{"compound": "CoNi6Ge", "space_group": "Amm2", "system": "far pair", "method": "DFT (r2SCAN)", "shortest Co–Co distance [Å]": 4.770}
{"compound": "Tl2MnCl2Br4", "space_group": "I4/mmm", "system": "(101)-oriented surface, film 22.8 angstroms in thickness", "method": "HISS", "net magnetic moment μ [μ_B/atom]": 0.33}
{"compound": "W2VSnS8", "space_group": "Imm2", "method": "r²SCAN+D3(BJ)", "atomic volume [Å³ per atom]": 19.0}
{"compound": "CdP2", "space_group": "Pna21", "system": "Sn substituting for P (site 2 of 2), 1 in 16", "method": "DFT (r2SCAN)", "lattice parameter along the a axis [Å]": 10.05, "unit cell dimension b [Å]": 5.468, "c [Å]": 5.269, "average distance from the dopant site to its 2 nearest neighbors [Å]": 2.496, "relative change in volume per atom [%]": 3.164}
{"compound": "CaRuRhC2", "space_group": "I-4m2", "system": "(100) surface, 11.1 Å film", "method": "r²SCAN+SOC", "DOS within ~0.2 eV of EF [states/eV per atom]": 0.310}
{"compound": "scandium gallium oxide (Sc6Ga2O)", "space_group": "Fm-3m", "method": "DFT (r2SCAN)", "lattice parameter along the a axis [Å]": 8.740}
{"compound": "Au2SiTe4", "space_group": "I-42m", "system": "(101)-oriented surface, film 5.2 angstroms in thickness", "method": "DFT (r2SCAN)", "WF [eV]": 5.39}
{"compound": "Ti3Zn2Ga intermetallic", "space_group": "Cmmm", "system": "(100)-oriented surface, film 4.0 angstroms in thickness", "method": "DFT (r2SCAN)", "DOS within ~0.2 eV of EF [states/eV per atom]": 1.918}
{"compound": "tantalum tungsten molybdenum oxide (Ta2WMoO11)", "space_group": "R3m", "system": "Ta-site Zr (Zr(Ta)) (site 2 of 2), substituted fraction x = 1/4", "method": "r²SCAN+rVV10", "lattice parameter along the a axis [Å]": 5.682, "c [Å]": 25.17, "average distance from the dopant site to its 6 nearest neighbors [Å]": 2.066, "relative change in volume per atom [%]": 2.345}
{"compound": "silver aluminum sulfide (AgAlS2)", "space_group": "Pna21", "system": "(100)-oriented surface, film 16.4 angstroms in thickness", "method": "hybrid DFT (HSE06)", "IP [eV]": 6.63}
{"compound": "cadmium mercury zinc sulfide (CdHgZnS3)", "space_group": "Pmm2", "system": "neutral Zn-on-S antisite (Zn(S)) (next to 1 Cd, 2 Hg and 1 Zn), 24 atoms/cell", "method": "HISS", "theoretical largest Eg near the Fermi energy [eV]": 1.158}
{"compound": "reidite (ZrSiO4)", "space_group": "I41/a", "system": "Ag substituting for Si, 1 in 4", "method": "hybrid DFT (HSE06)", "c [Å]": 10.47, "average distance from the dopant site to its 4 nearest neighbors [Å]": 1.978, "relative change in volume per atom [%]": 4.077}
{"compound": "manganese iron sulfide (MnFeS2)", "space_group": "P-4m2", "method": "rVV10", "remark": "doubtful", "lattice parameter along the a axis [Å]": 3.758, "c [Å]": 5.094, "crystallographic density Dx [g/cm3]": 4.036, "⟨dNN⟩ [Å]": 2.277, "mean interlayer spacing ⟨d⟩ [Å]": 5.094}
{"compound": "Ta3V2S8", "space_group": "C2/m", "method": "DFT (r2SCAN)", "theoretical Eg [eV]": 0.00}
{"compound": "Ba4Sr3Ca2 intermetallic", "space_group": "C2/m", "system": "(010)-oriented surface, film 10.0 angstroms in thickness", "method": "optB88-vdW", "WF [eV]": 2.66}
{"compound": "AgGaAl5 intermetallic", "space_group": "P4/mmm", "system": "neutral Ag vacancy defect (v(Ag)), 28 atoms per supercell, pure elements as reference", "method": "DFT (PBEsol)", "E_form [eV]": 1.00}
{"compound": "CrWCN", "space_group": "P3m1", "system": "(11-20)-oriented surface, film 4.2 angstroms in thickness", "method": "DFT (PBEsol)", "net magnetic moment μ [μ_B/atom]": 0.09}
{"compound": "ordered Ge0.4Si0.6", "space_group": "I41", "system": "neutral Si vacancy defect (v(Si)) (next to 2 Ge and 2 Si), 40 atoms/cell", "method": "MGGAC", "theoretical occupied-unoccupied gap [eV]": 0.000}
{"compound": "LaYPdCu intermetallic", "space_group": "F-43m", "method": "DFT (r2SCAN)", "lattice parameter along the a axis [Å]": 7.159, "crystallographic density Dx [g/cm3]": 7.201, "⟨dNN⟩ [Å]": 3.100, "shortest interatomic contact [Å]": 3.100}
{"compound": "palladium cobalt nickel germanide (PdCo2NiGe2)", "space_group": "P3m1", "system": "(11-20)-oriented surface, film 6.0 angstroms in thickness", "method": "HISS", "net magnetic moment μ [μ_B/atom]": 0.60}
{"compound": "AgS2", "space_group": "Cc", "system": "Cl substituting for S (site 3 of 4), 1 in 32", "method": "DFT (r2SCAN)", "cell spin magnetic moment [μB]": 1, "maximum atom-resolved spin moment [μB]": 0.249}
{"compound": "4Hb-TaS2", "space_group": "P63/mmc", "system": "Cd substituting for Ta (site 2 of 2), 1 in 12", "method": "rVV10", "DOS within ~0.4 eV of EF [states/eV per atom]": 0.491}
{"compound": "Ag3AsS4", "space_group": "I-42m", "system": "(100)-oriented surface, film 8.4 angstroms in thickness", "method": "optPBE-vdW", "theoretical minimum direct band gap [eV]": 1.184}
{"compound": "NaCdSbS3", "space_group": "C2/c", "method": "hybrid DFT (HSE06)", "theoretical minimum direct band gap [eV]": 2.868}
{"compound": "Ca2YAu3 intermetallic", "space_group": "Cmmm", "system": "(010)-oriented surface, film 7.6 angstroms in thickness", "method": "DFT (LDA)", "WF [eV]": 2.34}
{"compound": "yttrium niobium nitride (YNbN2)", "space_group": "Pnma", "system": "(010)-oriented surface, film 6.5 angstroms in thickness", "method": "DFT (LDA)", "DOS within ~0.2 eV of EF [states/eV per atom]": 0.490}
{"compound": "ScNi2Al2 intermetallic", "space_group": "P4/nmm", "system": "(100)-oriented surface, film 7.6 angstroms in thickness", "method": "SevenNet-0 (machine-learned potential)", "surface energy [J m⁻²]": 1.39}
{"compound": "Ge7S2Te5", "space_group": "Cm", "system": "neutral Ge vacancy defect (v(Ge)) (site 1 of 7), 56 atoms per supercell, pure elements as reference", "method": "PET-OMAD-S (machine-learned potential)", "E_form [eV]": 0.05}
{"compound": "B8 AlP", "system": "Al-site Ti (Ti(Al)), substituted fraction x = 1/18", "method": "mBEEF", "DOS within ~0.4 eV of EF [states/eV per atom]": 0.133}
{"compound": "Fe2PdAl2B2", "space_group": "Cmmm", "system": "(100) surface, 5.8 Å film", "method": "HISS", "net magnetic moment μ [μ_B/atom]": 0.74}
{"compound": "BaAgZn2", "space_group": "R3m", "system": "neutral Zn vacancy (site 1 of 2), 32-atom cell", "method": "DFT (r2SCAN)", "average nearest-neighbor outward relaxation at the defect site [Å]": -0.023, "displacement d_max of the most displaced host atom [Å]": 0.131}
{"compound": "Ta3Ru2Al intermetallic", "space_group": "P4/mmm", "system": "(110)-oriented surface, film 6.3 angstroms in thickness", "method": "r²SCAN+SOC", "DOS within ~0.2 eV of EF [states/eV per atom]": 0.693}